Task: estimate the r2SCAN+rVV10 result for a (011)-oriented MnP-type RhAs surface.
Answer: work function 4.9 eV

Q: What does HSE06 give for Be1 C2 Si2 [P3m1]?
A: The theoretical band gap is 0.2 eV.

Task: estimate the r2SCAN+rVV10 result for Cd1 Mg3 Te4 [P4̄3m].
Answer: formation energy -0.9 eV per atom

Q: What does HSE06 with spin-orbit coupling give for Be3 Te4 Zn1 [P6₃mc]?
A: The excess of the least direct gap over the band gap by HSE06 with spin-orbit coupling is 0.00 eV and the narrowing of HSE06's band gap by spin-orbit coupling is 0.32 eV.

Task: estimate the r2SCAN result for ZnTa2O6 [P-31m].
Answer: theoretical least direct gap 3.60 eV
Measurements on ZnTa2O6 (Pbcn) find a band gap of 4.36 eV.

Q: What does r2SCAN give for a (111)-oriented Fe1 Ni2 Pd3 surface [Cmmm]?
A: The work function is 4.5 eV.

Q: What does r2SCAN+D4 give for a (013)-oriented Bi1 Cu1 S2 surface [Pnma]?
A: The surface energy is 0.5 J/m².

Task: estimate the HSE06 result for Bi1 Te3 Zr4 [Pmmn].
Answer: theoretical band gap 0.0 eV

Task: estimate the HSE06 result for Ba4 Na1 S4 Si1 [I4̄].
Answer: theoretical band gap 1.9 eV

Q: What does r2SCAN+rVV10 give for Mn2 O6 Pb1 [P3̄1m]?
A: The largest atomic moment is 2.40 μB, the magnetisation is 0.00 T and the lead of parallel spins over the best other order is -14 meV per magnetic atom.

Q: What does r2SCAN give for Rh2NbSn [I4/mmm]?
A: The density is 10.75 g/cm³, the energy above competing phases is 65 meV/atom, the cohesive energy is 5.64 eV/atom and the states at Fermi level is 0.56 per eV per atom.

Task: estimate the r2SCAN+rVV10 result for Bi2 Se6 Sr3 [R3̄m].
Answer: volume 30 Å³ per atom